Formula, Space group, Case, Functional, Result, experimental value
Ca2Ni3F12, R-3, -, PBE+U, mean atomic volume 14 A^3/atom, -
cesium samarium cadmium telluride (CsSmCdTe3), Cmcm, -, r²SCAN, formation energy -1.3 eV/atom, -
TlP4F, P2_1/m, -, r2SCAN+rVV10, bulk modulus 32 GPa, -
cesium lanthanum copper telluride (CsLa2CuTe4), Cmcm, -, r²SCAN, formation energy -1.5 eV/atom, -
BaAl2SiS6, P1, -, HSE, calculated VBM–CBM gap 3.7 eV, -
NaCuZnTe2, R3m, -, r²SCAN, mass density 5.31 g/cm3; E_compound − E_competing phases 76 meV per atom; atomisation energy per atom 2.72 eV/atom, -
manganese rhodium germanide (Mn2RhGe2), Pmma, -, r²SCAN, mass density 7.67 g/cm3; E_compound − E_competing phases 77 meV per atom; atomisation energy per atom 4.23 eV/atom; Fermi-level density of states 0.44 per eV per atom, -
rubidium platinum phosphide (RbPt4P), P-1, nonmagnetic calculation, r²SCAN, calculated VBM–CBM gap 0.0 eV, -
manganese cobalt arsenide (Mn2Co5As), P4/mmm, -, r²SCAN, magnetic moment per atom 1.9 μB/atom, -
CaHfO3 (calcium hafnate), R3c, -, HSE, formation energy -3.5 eV/atom, "CaHfO3 (Pnma): formation enthalpy -433 kcal/mol, or -3.755 eV/atom (298 K)"
TaO(BO3), Pmn2_1, -, r²SCAN, formation energy -2.7 eV/atom, -
Mg2SiO4, Fd-3m, -, G₀W₀@r2SCAN, minimum direct G0W0 band gap (r2SCAN starting point) 8.66 eV; r2SCAN-based G0W0 direct–fundamental gap difference 0.02 eV, "Mg2SiO4 (forsterite, Pnma): optical gap 7.5 eV (single crystal, onset of absorption, possibly excitonic, band gap may be higher, optical transmission)"
NaCu2SbS4, I-42m, -, HSE, calculated VBM–CBM gap 1.4 eV, -
Co3O2(BO3), P2/m, -, r2SCAN+U, mass density 5.23 g/cm3, -
ordered BaMnSb0.5As1.5, Imm2, -, r2SCAN+rVV10, mean atomic volume 26 A^3/atom, -
tantalum iron boride (Ta2FeB7), R-3m, -, r²SCAN, magnetic moment per atom 0.0 μB/atom, -